formula & system & theory & remark & result \\
\hline
an isolated pair of neutral Mg and Pt atoms & lowest electronic state found, positive if the Pt end is positive & scalar-relativistic r²SCAN & - & electric dipole moment at an internuclear distance of 2 Å -3.67 D; electric dipole moment at an internuclear distance of 2.2 Å -3.24 D \\
gaseous Hf(OH)I3 & - & ωB97X-D3(BJ) & - & μ 2.62 D \\
gaseous MoO(SiH3)(OH)Cl2 & - & ωB97X-D3(BJ) & - & μ 1.27 D \\
gaseous NF & name: nitrogen monofluoride & ωB97M-V without VV10//ωB97X-D3(BJ) & - & dipole moment μ 0.17 D \\
gaseous SnS2 & name: tin disulfide & ωB97M-V without VV10//ωB97X-D3(BJ) & - & dipole moment μ 0.01 D \\
gaseous CoI3 & - & PBE0-D3(BJ) & a ground state's spin is unsure & molecular dipole moment 1.69 D; HOMO level -7.53 eV; theoretical HOMO-LUMO separation 2.47 eV; zero point energy 4.8 kJ mol⁻¹; standard-state entropy at 298 K 399 J/(mol K); ω of the strongest IR band (harmonic) 309 cm^-1 \\
gaseous N2H4 & name: hydrazine & ωB97M-V without VV10//ωB97X-D3(BJ) & - & dipole moment μ 1.93 D; isotropic static electronic polarizability 3.37 Å³ \\
gaseous CH3C(O)NCH2 & - & PBE0-D3(BJ) & - & molecular dipole moment 2.78 D; HOMO energy -7.45 eV; theoretical HOMO/LUMO gap, ΔE(H-L) 6.01 eV; zero-point vibration energy 204.2 kJ mol⁻¹; S_m° (T = 298 K) 319 J/(mol K) \\
isolated system of one neutral ruthenium atom and one neutral iodine atom & lowest electronic state found, positive if the I end is positive & scalar-relativistic r²SCAN & - & electric dipole moment at an internuclear distance of 2.4 Å -3.28 D \\
gaseous Re(C5H5)(CO)3 & from the crystal with space group P21/c, 4 formula units per primitive cell, hypothetical packing copied from the Mn analogue & rev-vdW-DF2 & - & μ 5.15 D; mean Re-C bond length 2.171 angstrom \\
gaseous Fe(tfac)3 & tfac: trifluoroacetylacetonato & PBE0-D3(BJ) & a ground state's spin is unsure & molecular dipole moment 3.58 D; HOMO level -7.36 eV; theoretical HOMO-LUMO separation 3.87 eV; zero point energy 712.4 kJ mol⁻¹; standard-state entropy at 298 K 870 J/(mol K); ω of the strongest IR band (harmonic) 1673 cm^-1 \\
gaseous WOF4(AsH3) & name: (arsine)tetrafluorooxotungsten & ωB97M-V without VV10//ωB97X-D3(BJ) & - & dipole moment μ 3.71 D \\